Calculated properties

Ir7Rh2 (space group P-31m) was studied in r2SCAN meta-GGA, where its a-axis lattice constant equals 4.695 angstrom, its unit cell dimension c equals 6.642 angstrom, its density equals 20.31 g/cc, its mean nearest-neighbour (NN) spacing equals 2.702 angstrom and its minimum distance between any two atoms equals 2.698 angstrom.